{"compound": "arsenic selenide", "space_group": "C2/m", "system": "scandium on the arsenic site, Wyckoff position 4i, 6-fold coordinated by Se, average bond length 2.68 Å", "method": "r2SCAN+rVV10", "remark": "this charge state isn't settled", "minimum Sc–Se interatomic distance in charge state -2 [Å]": 2.63, "Sc displacement from the ideal lattice site, charge state -2 [Å]": 0.14}